TlAlThS4 in No. 11 was studied in r2SCAN+rVV10, where its splitting of the top two valence bands equals 0.15 eV.

Within DFT-r2SCAN, half-Heusler TaPtGa is found to have a splitting of the top two valence bands of 0.00 eV.

Within r2SCAN+rVV10, CeSe4Cl6 in No. 2 is found to have a splitting of the top two valence bands of 0.08 eV.

Within r2SCAN+rVV10, NH4AgMoSe4 in P1 is found to have a splitting of the top two valence bands of 0.24 eV.